[HSE] As2Se3 in C2/m, Na in an interstitial position: dNN(Na–Se) at q = +1 = 2.80 Å
[DD-RSH-CAM] cristobalite-like GeSe2 in I-42d, Na at the Ge position (remark: this charge state isn't settled): dNN(Na–Se) at q = +3 = 2.89 Å, Δr(Na) from the lattice site, q = +3 = 1.77 Å, dNN(Na–Se) at q = +1 = 2.70 Å, Δr(Na) from the lattice site, q = +1 = 1.91 Å, dNN(Na–Se) at q = 0 = 2.70 Å, Δr(Na) from the lattice site, q = 0 = 1.94 Å
[r²SCAN+rVV10] antimonselite (Sb2Se3), Na at the Sb position, Wyckoff position 4c, coordinated by 6 Se at an average distance of 2.95 Å: dNN(Na–Se) at q = 0 = 2.88 Å, Δr(Na) from the lattice site, q = 0 = 0.57 Å, dNN(Na–Se) at q = -2 = 2.89 Å, Δr(Na) from the lattice site, q = -2 = 0.21 Å